compound; space group; case; method; remark; result
rhombohedral Sn6CuNi; R-3; Pd-on-Ni substitution (Pd_Ni), 1/4 substitution; r2SCAN; -; density of states within about 0.4 eV of the Fermi level 0.418 states/eV per atom
triclinic In2SbAsS6Se2; P1; -; HSE06; -; energy of mixing from InAsS3Se and InSbS3Se in the P1 structure 1.840 meV/atom
Ti3Ga2O; P4132; Pb substituting for Ga, 1 in 8; PBEsol; -; density of states within about 0.4 eV of the Fermi level 0.446 states/eV per atom
L12 GaFe3; Pm-3m; Pb-on-Ga substitution (Pb_Ga), 1/8 substitution; HSE06; -; "density of states within about 0.4 eV of the Fermi level 0.458 states/eV per atom; spin polarisation near the Fermi level -38.29 %; net spin moment of the cell 68.38 μB; largest spin moment on one atom 3.073 μB"
trigonal RuV2; P-3m1; neutral vanadium vacancy (Vac_V) (next to 5 Ru and 9 V), supercell size: 36 atoms, chemical potential limit: V-rich; r2SCAN; -; formation energy 3.2 eV
trigonal Mg2SiO4; P-3m1; Br-on-O substitution (Br_O) (site 1 of 2), 1/24 substitution; PBEsol; doubtful: the cell isn't fully relaxed; substitution energy 9.3 eV
trigonal GaMg2; P31c; In-on-Ga substitution (In_Ga) (site 1 of 2), 1/18 substitution; r2SCAN; -; substitution energy 0.4 eV
orthorhombic InNi4Sb; Cmcm; (110) slab, film 10.9 angstroms in thickness; vdW-DF-C09; -; density of states within about 0.2 eV of the Fermi level 0.734 states/eV per atom
M-NbDyO4; -; (010) slab, film 5.5 angstroms in thickness; mBEEF; -; net magnetic moment 0.8 μB/atom
cubic Tl3Sr; Pm-3m; (111) slab, film 11.3 angstroms in thickness; r2SCAN; doubtful: the cells may differ in a second way, such as a distortion that only some of them made, so their differences needn't come from the stated change; work function 3.3 eV
trigonal Ti3MnC2As2; P3m1; neutral As self-interstitial (As_i), 32-atom supercell, referenced to the pure elements; PBEsol; -; formation energy 6.0 eV
rhombohedral Y4SrSe5; R-3m; neutral Y vacancy (V_Y) (site 1 of 2), 30-site supercell; r2SCAN; -; "mean outward shift of the defect site's first shell of neighbours 0.001 Å; largest shift of a host atom 0.099 Å"
AgPt5Ca6; -; (010)-cut slab, thickness ≈ 7 Å, indexed as {110} in the underlying cubic cell, Sr substituted for the outermost Ca; MVS; doubtful; work function 2.5 eV
rhombohedral GaRh4Sc3; R-3m; Si-on-Ga substitution (Si_Ga), 1/4 substitution; PBEsol; -; density of states within about 0.4 eV of the Fermi level 0.401 states/eV per atom
cubic RhLiNaKH6; F-43m; -; LDA; -; "transverse speed of sound in a polycrystal 3.017 km/s; elastic Debye temperature 460.6 K"
ordered HfS1.75Se0.25; -; neutral S vacancy (V_S) (site 4 of 7) in a sheet, 36-atom supercell, referenced to the pure elements; SevenNet-l3i5+D3(BJ) (machine-learned potential); -; formation energy 2.7 eV
Zr2Fe3Si; P63/mmc; -; PBEsol+SOC; -; net magnetic moment 0.7 μB/atom
triclinic Sn4InNi2Y4; P-1; neutral Sn vacancy (V_Sn) (3-fold site), 33-site supercell; r2SCAN; -; density of states within about 0.4 eV of the Fermi level 0.482 states/eV per atom
chalcopyrite CuGaSe2; I-42d; Mo substituting for Ga, 12.5% Mo; AM05; -; "net spin moment of the cell 1.042 μB; largest spin moment on one atom 0.805 μB"
orthorhombic NiCa2; Cmcm; (001) slab, film 7.9 angstroms in thickness; PBEsol; -; surface energy 0.7 J/m2
In3Zn2; -; (100)-cut slab, roughly 11 Å in thickness, outermost In sites occupied by Mg; HSE06; doubtful; work function 3.9 eV
trigonal Sn2AuZr6; P31m; neutral Au-on-Sn antisite defect (Au_Sn), 27-site supercell; r2SCAN; -; "mean outward shift of the defect site's first shell of neighbours -0.034 Å; largest shift of a host atom 0.075 Å"
monoclinic Tl3SCl; C2/m; In-on-Tl substitution (In_Tl) (next to 3 S), 1/18 substitution; HSE06; doubtful: it includes the strain energy of another functional's geometry; substitution energy 0.0 eV
TaIr4Al5; P4/mmm; -; HSE06; -; density of states within about 0.2 eV of the Fermi level 0.150 states/eV per atom
tetragonal BeMgPo2; P-4m2; -; PBEsol; -; bulk modulus 40 GPa
tetragonal AlRh4Ca2Si3; P-4m2; neutral Si vacancy (V_Si) (5-fold site), 40-site supercell; SCAN; -; density of states within about 0.4 eV of the Fermi level 0.388 states/eV per atom
YZn4Ga; Cmmm; -; r2SCAN; -; density of states within about 0.4 eV of the Fermi level 0.269 states/eV per atom
D022 Al3Nb; -; Re-on-Nb substitution (Re_Nb), 1/9 substitution; HSE06; -; substitution energy 1.6 eV
tetragonal ULiN2; I41/amd; (001) slab, film 16.5 angstroms in thickness; PBEsol; -; theoretical band gap 0.0 eV
rhombohedral ordered W1.5Mo1.5Al; R32; Ge-on-Al substitution (Ge_Al), 1/8 substitution; HSE06; -; substitution energy 0.4 eV
triclinic CdBaP2O7; P-1; S-on-O substitution (S_O) (site 2 of 7), 1/28 substitution; LDA; -; "theoretical widest gap near the Fermi level 3.266 eV; theoretical gap between filled and empty levels 3.266 eV"
La2Y2Lu2O9; P-3m1; Zr substituting for Y, 1 in 6; r2SCAN+D3(BJ)-ATM; -; "net spin moment of the cell 1 μB; largest spin moment on one atom 0.063 μB"